Simulation summary

Compound & System & Functional & Remark & Result \\
\hline
2×1 reconstruction of the clean Si(001) surface & reaction H2S(g) → SH* + H* (dissociative adsorption) at neighbouring atoms of two dimers in one row (bare Si and bare Si), periodic surface cell, 2.36 nm² & rev-vdW-DF2//r²SCAN+rVV10 & not checked against measurements & E_ads before reaction (negative = bound) -0.59 eV; energy change on going from the separated reactants to the product -2.07 eV \\
a-SiO2 (4.1 OH/nm²) & etch step (*O)3SiF + CHF3(g) → (*O)2SiF2 + *OCHF2 (CHF3 breaking the Si-O back bond), Si site with initial bond lengths Si-F 1.58 Å and Si-O 1.60, 1.61, 1.63 Å, breaking the 1.63 Å bond, 1.45 nm² cell & HSE06-D3(BJ)//r²SCAN+rVV10 & not checked against measurements; one patch of a glass that a learned potential made; one site of one small amorphous model; the reference surface relaxed to a lower form; the surface is metastable, as it has a lower form & adsorption energy E_ads before reaction (negative = exothermic) -0.27 eV; E_rxn (product minus isolated reactants) -1.33 eV \\